Calculated properties

Task: estimate the rev-vdW-DF2 on r2SCAN+rVV10 geometries result for the reaction Si-Si + H2 → Si-H + H-Si of one molecule with one Si-Si bond in hydrogenated amorphous silicon carbide (SiC:H) with 42% H (modelled as Si40C44H60) (at one 2.4 Å bond picked for a low transition state, with the attacked Si bonded to 3 C and 1 Si, and the leaving Si to 3 C and 1 Si at angles of 96°, 101° and 118° to the bond) (remark: the same calculation in r2SCAN+rVV10 missed its lab check on reaction energies; the glass is a bond-switching model).
Answer: net reaction energy E_rxn (reference: molecule in vacuum and empty glass matrix, negative values favorable) 0.51 eV

Task: estimate the RPBE//rev-vdW-DF2 result for the reaction CH3CNCH3* → CH3NCCH2* + H* on Cu(111) (remark: not checked against measurements).
Answer: energy of reaction with all species adsorbed separately 1.04 eV

Task: estimate the rev-vdW-DF2//r2SCAN+rVV10 result for the reaction [C2H5O]* + MoCl5 → Cl* + [C2H5O]MoCl4 at a full inhibitor layer of ethanol (bound by EtOH + OH* → C2H5O* + H2O; 4.1 per nm²), less one molecule per cell, on amorphous TiO₂ with 4.1 OH/nm² (lateral cell area: 1.46 nm²) (remark: not checked against measurements; one patch of a glass that a learned potential made).
Answer: energy of the separated products relative to the separated reactants -0.45 eV

Task: estimate the optB88-vdW//rev-vdW-DF2 result for the reaction cyclo[CCHCHCHCH]* → cyclo[CCCHCHCH]* + H* on Rh(211) (remark: not checked against measurements).
Answer: energy of reaction with all species adsorbed separately 0.27 eV

Q: What does optB88-vdW//r2SCAN+rVV10 give for the reaction MoCl5 → MoCl4* + Cl* at a full inhibitor layer of acetic acid (bound by AcOH → C2H3O* + O* + ½ H2; 3.9 per nm²), less one molecule per cell, on bare Mo(110) surface (lateral cell area: 1.54 nm²) (remark: not checked against measurements; its electronic state is in doubt; the inhibitors move aside, over an unknown barrier)?
A: The ΔE, separated reactants → adsorbed products is -4.13 eV.

Task: estimate the optB88-vdW//rev-vdW-DF2 result for splitting of chemisorbed COOH into adsorbed CO₂ and a hydrogen adatom on Si-terminated MoSi₂(112) with the tetragonal structure (remark: not checked against measurements).
Answer: energy of reaction with all species adsorbed separately -0.89 eV

Task: estimate the optB88-vdW//rev-vdW-DF2 result for the reaction AlH2(acac)* → AlH(acac)* + H* on Ru(0001) (acac: acetylacetonate) (remark: this method puts whole depositions too far uphill).
Answer: energy of reaction with all species adsorbed separately 0.01 eV

Task: estimate the rev-vdW-DF2//r2SCAN+rVV10 result for the reaction O-H* + Mo(C6H6)2 → O-Mo(C6H6)(C6H6·H)* on amorphous HfO2 with 6.7 OH per nm² (1.19 nm² cell) (remark: not checked against measurements; a structure isn't fully relaxed; one patch of a glass that a learned potential made).
Answer: ΔE, separated reactants → adsorbed products 0.00 eV